* Cl1 O2 Ta1 in Cmcm, orthorhombic: HSE06 calculated E$_{gap}$ 3.77 eV